DFT results

compound & system & method & remark & gain of s electrons in the atom's sphere (relative to the same atom without the defect) \\
\hline
non-crystalline InGaZnO₄ & Zn atom (with a share of the trapped electrons; neighbours O at 1.94, 2.00 and 2.20 Å; nearest metal In at 2.67 Å; 1.86 Å from the defect) at an O vacancy (charge 0; the missing O was bonded to 2 In, 1 Ga and 1 Zn; nearest metals In at 1.8 Å, Zn at 1.9 Å, Ga at 2.2 Å, In at 2.7 Å and Zn at 3.2 Å) & r2SCAN meta-GGA & a learned potential made the glass & 0.07 \\